Computed values

| crystal | system | method | remark | initial-state ΔBE(Ga 1s) vs. the Ga mean in the defect-free film [eV] | initial-state contribution to the Ga 1s binding energy shift, referenced to the same atom with no defect present [eV] |
|---|---|---|---|---|---|
| amorphous multicomponent oxide with In, Ga and Zn cations in a mole ratio of 3:2:1 | Ga atom (with a share of the trapped electrons; neighbours O at 1.88, 1.90 and 1.94 Å; H at 1.96 Å; nearest metal In at 2.74 Å; 1.61 Å from the defect) at an O vacancy holding one H (charge -1; as H on metal; the missing O was bonded to 2 In and 2 Ga; nearest metals Ga at 1.6 Å, In at 2.1 Å, Ga at 2.2 Å, In at 2.8 Å and Zn at 3.4 Å) | r2SCAN | not checked against measurements; a learned potential made the glass; it may ionize in a larger cell; metals trap two of the electrons, and in HSE06 such forms are almost never as stable as charge +1; without the cell's charged background, about 0.2 eV higher per unit of positive charge; with the core hole its sign may differ | 0.18 | 0.09 |